First-principles data

Compound; Symmetry; System; Functional; Remark; Result; experiment
monoclinic strontium dialuminate; C2/c, #15; Na at the Sr position (Na_Sr), 1 in 4; PET-OMat-S (machine-learned potential); -; ΔE_sub 3.87 eV; -
(101) tetragonal ZrMgN2 surface; I41/amd, #141; 12.0 Å film; hybrid DFT (HSE06); -; electron affinity (EA) 2.58 eV; -
monoclinic Al2Ga2P3Sb; Pm, #6; Zn at the Ga position (Zn_Ga) (next to 3 P and 1 Sb), 1 in 8; PET-OMat-S (machine-learned potential); -; ΔE_sub 0.34 eV; -
(100) orthorhombic yttrium indium oxide surface; -; 11.6 Å film; MS0; -; electron affinity (EA) 3.55 eV; -
rhombohedral Al8PAs7; R3, #146; neutral P self-interstitial (P_i), 64-atom cell, from the pure elements; DFT-LDA; doubtful: it includes the strain energy of another functional's geometry; E_f 1.90 eV; -
rhombohedral CuCo3TaTi; R3m, #160; neutral Ti-on-Ta antisite defect (Ti_Ta), 24-atom cell; DFT (r2SCAN); -; density of electronic states g(E) within roughly 0.4 eV on either side of the Fermi level 1.256 states/eV per atom; -
cubic GaPd2Mg; Fm-3m, #225; neutral vacant Ga site (Va_Ga), 32-atom cell; WC; -; density of electronic states g(E) within roughly 0.4 eV on either side of the Fermi level 0.421 states/eV per atom; -
Y2PdGa; Fm-3m; neutral Pd-on-Y antisite, 32-atom cell; DFT (r2SCAN); -; density of electronic states g(E) within roughly 0.4 eV on either side of the Fermi level 0.589 states/eV per atom; -
Hf3ZrN4; R3m; -; DFT (r2SCAN); -; "a-axis lattice constant 3.466 Å; cell length c 33.98 Å"; -
Rb3KZn2Pb2; Pm; -; DFT (r2SCAN); -; volume per atom 39.5 Å³/atom; -
tetragonal InAg5F8; I-4, #82; neutral vacant Ag site (Va_Ag) (4-fold site), 28-atom cell; SCAN+rVV10; -; "net spin magnetic moment per cell 1 Bohr magnetons; largest single-site spin moment (m_max) 0.530 Bohr magnetons"; -
Ti2NbMo3; Amm2; (010) surface, 4.4 Å film; DFT (PBEsol); -; work function 4.39 eV; -
rhombohedral PuSrO4; R-3m, #166; neutral vacant O site (Va_O) (10-fold site), 24-atom cell; DFT (r2SCAN); doubtful; "density of electronic states g(E) within roughly 0.4 eV on either side of the Fermi level 0.235 states/eV per atom; spin polarization near the Fermi level 100 %"; -
Hf2IrSi2; -; (100) film, about 8 Å thick (on the ordered crystal's own axes), with Co for the outermost Ir; hybrid DFT (HSE06); -; magnetic moment 0.25 Bohr magnetons per atom; -
TiCrMnAl; F-43m; (110) surface, 6.3 Å film; DFT (PBEsol); doubtful; surface energy σ 2.43 J m⁻²; -
triclinic CoSb2O3Br2; P-1, #2; -; hybrid DFT (HSE06); not the ground state; magnetic moment 0.38 Bohr magnetons per atom; -
trigonal zirconium tungstate; P-3m1, #164; -; PET-OMat-S+D3(BJ) (machine-learned potential); doubtful: the cell is unstable against strain in DFT; B0 38 GPa; ZrW2O8 (cubic, P213): bulk modulus = 72.5 GPa
monoclinic Pt4Mg8YCaSr2; Cm, #8; -; r²SCAN+SOC; doubtful: it includes the strain energy of another functional's geometry; SrCaMg4Pt2–SrYMg4Pt2 mixing energy (Amm2 endmembers as reference) 0.926 meV/atom; -
TaHf2SSe5; -; Bi at the Ta position (Bi_Ta) in a sheet, 1 in 5; DFT (r2SCAN); -; density of electronic states g(E) within roughly 0.4 eV on either side of the Fermi level 0.222 states/eV per atom; -
tetragonal CoRu3Sc4; I4/mmm, #139; neutral C interstitial defect (C_i), 32-atom cell; hybrid DFT (HSE06); doubtful; density of electronic states g(E) within roughly 0.4 eV on either side of the Fermi level 0.437 states/eV per atom; -
trigonal Bi3Sc9CN2; P-3m1, #164; -; optB88-vdW; -; computed band-gap energy 0.00 eV; -
(111) antifluorite dimagnesium carbide surface; -; 18.8 Å film; DFT (r2SCAN); -; electron affinity (EA) 1.88 eV; -
RbSrCl2Br; P4/mbm; (100) surface, 7.6 Å film; sX-LDA; -; computed band-gap energy 5.31 eV; -
η-carbide-type Cu2Ti4O; -; Fe at the Ti position (Fe_Ti) (6-fold site), 1 in 16; DFT (r2SCAN); -; largest single-site spin moment (m_max) 3.044 Bohr magnetons; -